Computed values

| compound | space group | case | method | work function [eV] |
|---|---|---|---|---|
| TaZn3 | P63/mmc | (10-11) surface, 9.4 Å film | HISS | 4.4 |
| Ru3Ir2Co | P-3m1 | (10-10) surface, 6.9 Å film | PBEsol | 5.0 |
| Ni5SnAs2 | - | (001) film, about 11 Å thick (on the ordered crystal's own axes), with P for the outermost As | AM05 | 5.1 |
| HfAu$_{2}$Al intermetallic | P6$_{3}$/mmc | (10$\bar{1}$0) surface, 11.4 Å thick film | BEEF-vdW | 4.4 |
| iridium bismuth oxide (IrBiO$_{4}$) | - | thin (001)-oriented layer, roughly 7 angstroms thick, using the ordered phase's crystallographic axes, outermost bismuth atoms replaced by antimony | PBEsol | 5.7 |
| barium silver germanide (Ba$_{4}$AgGe) | C2/c | (001) surface, 6.2 Å thick film | r2SCAN | 2.4 |
| La2SbSe | R-3m | (11-20) surface, 11.1 Å film | r2SCAN+SOC | 2.8 |
| Mg5ZnGa6 | Immm | (001) surface, 6.3 Å film | HISS | 3.8 |
| Au$_{3}$Sn$_{3}$Bi intermetallic | R$\bar{3}$ | (0001) surface, 12.1 Å thick film | HISS | 4.7 |
| Nb2WCN2 | P-6m2 | (11-20) surface, 7.3 Å film | PBEsol | 4.3 |
| WPt$_{12}$ intermetallic | Im$\bar{3}$ | (001) surface, 3.7 Å thick film | BLYP | 5.0 |
| Ta$_{4}$MoCr intermetallic | P4/mmm | (110) surface, 4.5 Å thick film | r2SCAN | 4.6 |
| ZrCoGe | Pnma | (001) surface, 14.3 Å film | PBEsol | 3.6 |
| WPd$_{4}$ intermetallic | - | thin (001)-oriented layer, roughly 8 Å in thickness, outermost Pd sites occupied by Ag | rev-vdW-DF2 | 4.7 |
| barium palladium gallium antimonide (BaPd$_{2}$GaSb) | P4/nmm | (100) surface, 4.6 Å thick film | r2SCAN | 3.2 |
| B₂CNi₂Tb(100) surface | I4/mmm | thickness t = 7.0 Å | HSE06 | 4.0 |